Within PBE, the (100) face of ZnCd$_2$Te$_3$ (space group #119) (9.1 Å thick film) is found to have an EA of 3.84 eV. SnSiO4 (space group C2221) was studied in PBEsol, where its average electron effective mass equals 0.55 m_0. Within PBEsol, a Sn dopant on a Si site (Sn$_{\mathrm{Si}}$) (site 4 of 4) in MoTi$_3$Si$_4$ (space group #6) (6.25% Sn doping) is found to have a D(E) averaged from about 0.4 eV below to about 0.4 eV above E$_F$ of 0.607 states/eV per atom. Sn4Ge3C (space group P-43m) was studied in PET-OMAD-S (machine-learned potential), where its volume per atom equals 24.9 Å³/atom. The (010) face of AlIn$_2$P$_3$ (space group #44) (6.1 Å thick film) was studied in PET-OMAD-S (machine-learned potential), where its surface energy equals 0.79 J m⁻². Within PBEsol, N substituting for O in α-quartz GeO2 (space group P3221) (16.7% N) (remark: doubtful) is found to have a largest single-site spin moment (m$_{max}$) of 0.310 μB. Within PBEsol, the (100) face of Pd$_2$EuSi$_2$ (space group #139) (4.2 Å thick film) is found to have a mean nearest-neighbor separation of 2.500 Å, a separation of the film's two opposite outermost atomic planes of 2.264 Å and a minimum atomic pair distance r$_{min}$ of 2.383 Å. Within PBE, a P dopant on a C site (P$_{\mathrm{C}}$) in Mo$_3$TiCN$_3$ (space group #156) (1 out of 4) is found to have a D(E) averaged from about 0.4 eV below to about 0.4 eV above E$_F$ of 0.375 states/eV per atom. Within PBEsol, a neutral missing Hf atom (v$_{\mathrm{Hf}}$) in HfTiO$_4$ (hafnium titanate) (space group #7) (supercell of 24 atoms) is found to have an average outward displacement of the defect's nearest neighbors of 0.201 Å and a maximum change in position of a host atom of 0.816 Å. Y$_4$O$_3$S$_3$ (space group #6) was studied in PBEsol, where its volume per atom equals 18.4 Å³/atom. Within PBE, the (001) face of Ti$_2$ZrN$_3$ (space group #71) (13.9 Å thick film) is found to have a theoretical electronic band gap of 0.00 eV. Within PBE, ZrAg$_2$BaO$_4$ (space group #12) is found to have a volume per atom of 18.9 Å³/atom. The (100) surface of HfGeO4 (space group Cmmm) (12.9 Å film) was studied in r2SCAN, where its ionization potential (IP) equals 8.24 eV. A 2D form of HfSTe (space group #156) (2L) was studied in PBE+D3(BJ), where its cleavage energy E$_{cl}$ equals 0.45 J m⁻². The (101) face of ZrHfN$_2$ (space group #141) (8.1 Å thick film) was studied in LDA, where its electron work function equals 2.88 eV. Os replacing Ru in skutterudite EuRu4P12 (1 in every 8 substituted) was studied in r2SCAN (remark: doubtful), where its D(E) averaged from about 0.4 eV below to about 0.4 eV above E$_F$ equals 0.302 states/eV per atom and its near-E$_F$ spin polarization equals 28.73 %. Within HSE06, GeSi$_5$ (space group #44) is found to have a theoretical electronic band gap of 1.15 eV. Within LDA, a 2D form of SnGeHf$_2$O$_6$ (remark: doubtful) is found to have an ionization potential (IP) of 6.13 eV. MoW$_4$ (space group #12) was studied in r²SCAN+rVV10, where its theoretical electronic band gap equals 0.00 eV. Within r2SCAN, vacancy-ordered double perovskite cesium tellurium chloride (remark: doubtful: it includes the strain energy of another functional's geometry) is found to have a ΔH$_f$ of -1.54 eV atom⁻¹. Within PBEsol, the (100) face of MoWSi$_4$ (space group #12) (3.9 Å thick film) is found to have a D(E) averaged from about 0.2 eV below to about 0.2 eV above E$_F$ of 1.127 states/eV per atom. ZrHf$_2$CN$_2$ (space group #44) was studied in WC, where its D(E) averaged from about 0.2 eV below to about 0.2 eV above E$_F$ equals 0.266 states/eV per atom. Within LDA, SnCaRb$_2$Cl$_5$Br (space group #38) is found to have an average electron effective mass of 0.58 m_0. Within HSE06@PBE, the (11-20) surface of MgZnSe2 (space group R3m) (4.1 Å film) is found to have an EA of 3.16 eV. Within PBEsol, a Te dopant on a Sb site (Te$_{\mathrm{Sb}}$) (site 1 of 4) in Ga$_5$AsSb$_4$ (space group #160) (6.25% Te doping) is found to have a D(E) averaged from about 0.4 eV below to about 0.4 eV above E$_F$ of 0.093 states/eV per atom. A Bi dopant on a Ge site (Bi$_{\mathrm{Ge}}$) in LiGeTaO$_5$ (space group #15) (1 out of 4) was studied in rSCAN, where its net spin magnetic moment per cell equals 1 μB and its largest single-site spin moment (m$_{max}$) equals 0.210 μB. Within PBE, FeCo2Ni (space group R3m) is found to have a volume per atom of 11.1 Å³/atom. The (11-20) face of LiAlS$_2$ (lithium aluminum disulfide) (space group #160) (7.6 Å thick film) was studied in HSE06@PBE, where its EA equals 3.17 eV. A neutral missing Ge atom (v$_{\mathrm{Ge}}$) (next to 6 S) in Ge$_4$S$_7$Se (space group #160) (supercell of 24 atoms) was studied in PBE+D3(BJ) (remark: doubtful: the moment doesn't fit the electron count, so bands are partly filled on this k-mesh), where its net spin magnetic moment per cell equals 1.859 μB and its largest single-site spin moment (m$_{max}$) equals 0.286 μB. The (11-20) surface of CuPt-ordered In2PAs (space group R3m) (8.5 Å film) was studied in PBEsol, where its ionization potential (IP) equals 5.07 eV. Within LDA, the (010) surface of La2YScO6 (space group Cm) (7.5 Å film) is found to have an EA of 1.52 eV. Within PBEsol, SiGe3 (space group P-4m2) (remark: doubtful) is found to have a mixing energy relative to Ge and Si in the Fd-3m structure of 14.86 meV per atom.